the reaction CH3N(C)CH2CH* → CH3N(C)CH2C* + H* on Al/Co-terminated CoAl(110); RPBE//rev-vdW-DF2 (remark: not checked against measurements; the program warned about an electronic state); reaction energy (each species adsorbed separately): -0.65 eV
β-Ga2O3 (C2/m) with Sn on 1.67% of the Ga sites (6.3×10²⁰ cm⁻³), periodic array of neutral dopants, site beside 6 O, at the undoped r2SCAN lattice, site symmetry m, no spin-orbit coupling; DFT (r2SCAN) (remark: not checked against measurements); Fermi level above the conduction band edge (undoped host with as many electrons in rigid bands): 0.838 eV; density of states at the Fermi level (undoped host with as many electrons in rigid bands): 1.4e+21 per eV per cm³
atomic F adsorbed on Ru(0001), with a quarter layer of O in hcp hollows (2×2), coverage 0.99 per nm²; r²SCAN+rVV10; shortest bond from adsorbate F to surface Ru: 1.92 Å
entrance-channel complex of the protolysis AlCl3(g) + HN(CH3)2(g) → Al(N(CH3)2)Cl2(g) + HCl(g), multiplicity = 1; r²SCAN-D4//ωB97X-D3(BJ) (remark: not checked against measurements); enthalpy at 298 K relative to the separated reactants: -180.5 kJ/mol
Os in P63/mmc, #194, unsupported 4.1-nm-thick nanosheet with (0001) faces, made, 19 atomic layers thick, [11-20] transport at 300 K, states projected onto atom-centered spheres; DFT (r2SCAN) (remark: a lower magnetic state may have been missed); share of the ballistic conductance (layer 1 from the top): 7.4 %; share of the ballistic conductance (layer 2 from the top): 4.7 %; share of the ballistic conductance (layer 3 from the top): 5.1 %; share of the ballistic conductance (layer 4 from the top): 5.1 %; share of the ballistic conductance (layer 5 from the top): 5.0 %; share of the ballistic conductance (layer 6 from the top): 4.9 %
reaction Ni(iPr-amd)2* + H* → Ni(iPr-amd)* + HiPr-amd* on Ni-terminated δ-Ni2Si(100) (axes b < a < c), HiPr-amd: N,N'-diisopropylacetamidine, iPr-amd: N,N'-diisopropylacetamidinate; harmonic transition-state theory on optB88-vdW//rev-vdW-DF2 (remark: the same calculation in rev-vdW-DF2 missed its lab check on barriers; only an estimate, as no saddle converged); log10 of the forward rate constant in s⁻¹ (200 °C, per site at unit coverages): -0.6; log10 of the forward rate constant in s⁻¹ (300 °C, per site at unit coverages): 1.9; log10 of the forward rate constant in s⁻¹ (400 °C, per site at unit coverages): 3.7; log10 of the backward rate constant in s⁻¹ (300 °C, per site at unit coverages): -11.8
CaSi2 in R-3m, #166, exchange of a host Si atom with a neighboring Si vacancy, 3.87 Å hop between symmetry-equivalent Si sites (Wyckoff 6c, shortest bond Si–Si 2.38 Å), jump vector (0, 1, 0) in fractional coordinates; DFT (PBEsol) (remark: not checked against measurements; may depend on the cell's size); energy barrier: 2.29 eV
amorphous ternary oxide containing indium and gallium in a mole ratio of 1 to 5, In atom (bonded to 6 O; 3.65 Å from the defect) at an O vacancy holding two H (charge 0; as two H on metals; the missing O was bonded to 1 In and 3 Ga; nearest metals Ga at 2.1 Å, Ga at 2.1 Å, In at 2.3 Å, Ga at 2.8 Å and In at 3.5 Å); DFT (r2SCAN) (remark: such values missed their lab check, which had only other elements; a learned potential made the glass); quadrupole coupling C_Q of ¹¹⁵In: 181 MHz; field-gradient asymmetry η: 0.67
methylated silica glass (SiCOH) with three Si atoms per methyl group (simulation cell Si30C10O55H30), one NH3 molecule; PBE0-D3(BJ) on r²SCAN+rVV10 geometries (remark: not checked against measurements; the glass is a bond-switching model; in some cells what the saddle joins is unconfirmed, or a lower path may be missing, or the top is approximate, as no saddle converged); barrier to permeation (highest point of the easiest path through the glass, relative to the free gas, median over 5 cells): 0.32 eV; barrier to diffusion (highest point of the easiest path through the glass, relative to the lowest site, median over 5 cells): 0.77 eV
SiOCH(CH2N(CH3)2)(CH3) adsorbed on Ni/Si-terminated NiSi(010) (axes b < a < c); rev-vdW-DF2; O-Si bond length within the adsorbate: 1.66 Å
polar o-phase HfO2 with Zr on 75% of cation sites, the dopants occupying neighbouring cation planes one after another, perpendicular to the Pca2_1 c axis, at zero stress, Zr24Hf8O64 supercell without domain walls, tensor axes: 1 long axis, 3 along P (P = 0 in fluorite); DFT (PBEsol) (remark: not checked against measurements); elastic constant C44: 84 GPa; elastic constant C55: 87 GPa; elastic constant C66: 125 GPa
the gas-phase dissociative ionization e⁻ + GaCl(OMe) → Ga(OMe)⁺ + Cl + 2 e⁻; CCSD(T)//ωB97X-D3(BJ) (remark: not checked against measurements); thermochemical threshold energy at 0 K: 11.20 eV
fifth transition state in the aqueous cleavage of the Si-N bond of Si(NH2)3-NHSiH3 (a cluster model of silicon nitride) by H3PO4, 3 further explicit waters, etchant at 1 mol/L, associative path; at this point: Si-N breaks; ωB97M-V/SMD//B3LYP-D4; Si-N Wiberg bond order (bond to the leaving group): 0.09; intrinsic atomic orbital charge on the central Si: 1.81 e; intrinsic atomic orbital charge on the leaving N: -1.01 e
Si–H bond cleavage in Si(OH)F2-H by OH⁻ in aqueous solution, with 3 extra explicit water molecules and 1 M etchant, via an associative route; ωB97M-V/C-PCM//B3LYP-D4 (remark: this method missed its lab check); Gibbs energy of the product complex relative to the separated reactants (25 °C): -144.3 kJ/mol
the gas-phase reaction Ru(MeCp)2 → Ru(MeCp) + MeCp; RPBE//PBE0-D3(BJ) (remark: not checked against measurements); reaction enthalpy at 298 K: 487.6 kJ/mol
a single W adatom on bare TiN(100); r²SCAN+rVV10; distance to the nearest N atom (at the easiest hop's saddle): 2.00 Å; height above the clean surface's outermost atom (at the easiest hop's saddle): 1.62 Å; Bader charge (at the easiest hop's saddle): 0.23 e; magnitude of its Hirshfeld spin moment (at the easiest hop's saddle): 1.47 μB
amorphous mixed oxide of indium, gallium and zinc in the atomic proportions 2:1:2, O atom (neighbours Ga at 1.92 Å (which has 5 O), Zn at 2.00 Å (4 O), In at 2.04 Å (5 O)), quenched sample no. 2, free of defects, convolved with a 1 eV broadening function, energies calibrated on the observed peak of ZnO; r²SCAN with a full core hole (remark: such values missed their lab check; a learned potential made the glass); onset of the O K-edge absorption (where the cross-section reaches 0.25 Mb): 531.43 eV; centroid of the O K-edge absorption (over 528 to 548 eV): 538.72 eV; peak energy of the O K-edge absorption (1st of 5 peaks): 534.5 eV; peak energy of the O K-edge absorption (2nd of 5 peaks): 537.7 eV; peak energy of the O K-edge absorption (3rd of 5 peaks): 540.0 eV; peak energy of the O K-edge absorption (4th of 5 peaks): 544.6 eV
gas-phase reaction WCl5(OEt) → WCl5 + OEt; PBE0-D3(BJ); W-O distance to the leaving ligand in the reactant: 1.810 Å; total Wiberg-Mayer bond order to the leaving ligand: 1.15; relaxed force constant of the bond that breaks: 470 N/m; Bader charge on the leaving ligand in the reactant: -0.32 e; electronic dissociation energy to unrelaxed fragments: 394 kJ/mol
amorphous In-Ga-Zn oxide (In:Ga:Zn = 10:1:1); DFT (r2SCAN) (remark: a learned potential made the glass); share of Ga atoms with coordination number 4: 64 %; share of Ga atoms with coordination number 5: 31 %; share of Ga atoms with coordination number 6: 5 %
aqueous scission of the zirconium–oxygen bond in ZrF3-OZr(OH)3 (a molecular model for ZrO2) by HF in the presence of H3O⁺, 1 M pre-complexed etchant, +3 explicit H2O, new metal-ligand bond forms first; PBE0-D3(BJ)/SMD//B3LYP-D4 (remark: this method missed its lab check; the metal has fewer neighbors than in many solids, so may react far more easily than its film; the metal may hold too few waters; ωB97M-V's barriers on metals are below measured ones; forms with a further bridge, which can be much lower, were left out); Gibbs energy barrier at 25 °C (largest rise from the reactants or any minimum reached first): 51.9 kJ/mol; log10 of the Eyring rate per bond in s⁻¹ (25 °C, 1 mol/L of preassociated etchant): 3.7
interstitial O in a non-crystalline In-Ga-Zn mixed oxide (In:Ga:Zn = 2:3:1 by moles of metal), site giving a peroxo group in the 0 state, bound through one O to two In at 2.10 and 2.13 Å and through the other to Ga at 1.91 Å and In at 2.33 Å; HSE06 (relaxed in HSE06) (remark: a learned potential made the glass; not checked against measurements, and a related check on crystals missed; one site in one model; a lower form of another sort isn't counted); effective correlation energy U: -0.87 eV
pristine Co(0001), Cl atom (in BCl; bonded to B) of reacted BCl3 (split into BCl (on Co) and 2 × Cl (on Co)), 1.19 nm⁻² coverage; PBEsol ΔSCF on r²SCAN+rVV10 geometries (remark: its lab check passed, but had no case like this; other products may be lower); core-level Cl 2p3/2 binding energy (from the Fermi level, calibrated to one measured line): 199.06 eV
interstitial H at the coincidence interface of RuAl(110) with Ta-terminated WC-type TaN(0001), one solute atom per 1.51 nm², matched at 6:10 surface cells, rotated by 24.7°, TaN strained by 1.6% and -0.5%; DFT (r2SCAN) (remark: not checked against measurements; an idealized interface, with no sites tried inside the TaN; its electronic state is unsure; the host has moments that may be an artifact; the conductor would break within itself first); free-surface segregation energy from an interstitial site in bulk RuAl (negative if bound) (solute on the RuAl fracture surface): -1.12 eV
gas-phase reaction CoCp(CO) + C6H5OH → CoH(OC6H5)Cp(CO), second reactant: a molecular model of a phenolic hydroxyl; surface modeled: an oxidised carbon mask, or a resist; r²SCAN-D4//ωB97X-D3(BJ) (remark: not checked against measurements); reaction enthalpy at 298 K: -24.7 kJ/mol